Simulation summary

Au<sub>7</sub>Ag<sub>2</sub>In<sub>2</sub> [C2/m] by MACE-MPA-0 (machine-learned potential) => heat of formation -0.08 eV/atom
HfZrZn<sub>12</sub>In<sub>2</sub> [I4/mmm] by MACE-MPA-0 (machine-learned potential) (remark: without LO-TO splitting) => maximum zone-center phonon frequency (no LO-TO splitting) 176 cm^-1
ScTi<sub>2</sub>FeO<sub>6</sub> [R3] by revTPSS => DOS near E<sub>F</sub> (about ±0.2 eV) 0.318 states/eV per atom, spin polarization near the Fermi level -98.87 %, largest on-site spin moment 3.492 Bohr magnetons
Sr2Ni6Sn [C2/m], +0.5% uniaxial strain along [100] by HSE06 => calculated energy gap 0.00 eV
HfSnSe<sub>4</sub> [P-3m1], (0001) plane strained biaxially by +2% by PBE0 => calculated energy gap 1.75 eV
scheelite strontium tungstate [I4<sub>1</sub>/a], (110) plane strained biaxially by -2.4% by HSE06 => average volume per atom 14.5 Å³/atom
C2I4O2Pt2 [C2/c], -2.25% biaxial strain in the (001) plane, other dimensions held by optB88-vdW => calculated smallest direct gap 1.564 eV
SeO<sub>3</sub> (selenium trioxide) [P-42<sub>1</sub>c] by rev-vdW-DF2 => CBM effective mass 0.66 m₀